Ti2AlN (P63/mmc), C trapped at a vacancy of Ti, C next to 3 Al and 3 Ti by PBEsol on rescaled r2SCAN geometries (remark: not checked against measurements; the lowest interstitial has a host atom off its site, which may take a high barrier to reach; in the undisturbed crystal it would dissolve less, bind to vacancies more strongly and perhaps move faster; a site further from the vacancy may bind it more) -> interstitial C–vacancy binding energy without zero-point correction (positive = attractive) -0.48 eV, C–vacancy binding energy (relative to interstitial C, positive for attraction, with r2SCAN ZPE correction) -0.47 eV